Crystal; Functional; Remark; Surface exchange rate per path for the adatom at 25 °C [s⁻¹]; Surface exchange rate per path for the adatom at 100 °C [s⁻¹]; Surface exchange rate per path for the adatom at 250 °C [s⁻¹]; Surface exchange rate per path for the adatom at 400 °C [s⁻¹]
a single Mo adatom on W(110) with Pb in a quarter of its top layer; transition-state theory on r²SCAN+rVV10; "not checked against measurements; the adatom is metastable, as it's lower once it enters or rearranges the surface; the added element's arrangement is assumed; the prefactor is assumed, and may be tenfold off"; 1e-15; 4.1e-10; 0.0010; 3.6
single Cu adatom on the Mo(110) surface whose outermost layer is one-quarter Bi; transition-state theory on RPBE with r²SCAN+rVV10's prefactor; "not checked against measurements; the added element's arrangement is assumed; the prefactor is assumed, and may be tenfold off"; 1.5e-06; 0.0089; 180; 43000
single Co adatom on the Cu(111) surface whose outermost layer is one-quarter In; transition-state theory on RPBE with r²SCAN+rVV10's prefactor; "not checked against measurements; the added element's arrangement is assumed; the prefactor is assumed, and may be tenfold off"; 10; 2000; 880000; 2.5e+07
a single Ru adatom on Ta(110) with Sb in a quarter of its top layer; transition-state theory on PBEsol with r²SCAN+rVV10's prefactor; "not checked against measurements; probably depends on the cell's size; the added element's arrangement is assumed; the prefactor is assumed, and may be tenfold off"; 44000; 1.6e+06; 1e+08; 9.8e+08
single adsorbed Ru atom on Ru(0001) surface-alloyed with Mg to 25% of the top layer; transition-state theory on RPBE with PBEsol's prefactor; "not checked against measurements; the added element's arrangement is assumed; the prefactor is assumed, and may be tenfold off"; 6.4e-27; 4.1e-19; 3.2e-10; 2.7e-05
a single Ru adatom on Co(0001) with Ga in a quarter of its top layer; transition-state theory on r²SCAN+rVV10 with RPBE's prefactor; "not checked against measurements; the added element's arrangement is assumed; the prefactor is assumed, and may be tenfold off"; 2e-09; 3.1e-05; 1.9; 850
isolated copper adatom on a two-layer pseudomorphic copper film on the (111) surface of iridium; transition-state theory on RPBE with r²SCAN+rVV10's prefactor; "not checked against measurements; the added element's arrangement is assumed; the prefactor is assumed, and may be tenfold off"; 0.12; 55; 60000; 2.9e+06